Simulation summary

Crystal, Space group, Case, Functional, Remark, top zone-centre optical mode [1/cm]
Ba2CuO2F2, I4/mmm, sheared by +1.8% between the [110] and [001] axes, SevenNet-l3i5 (machine-learned potential), doubtful: the differences between the cells may be largely numerical noise or rounding; without LO-TO splitting, 469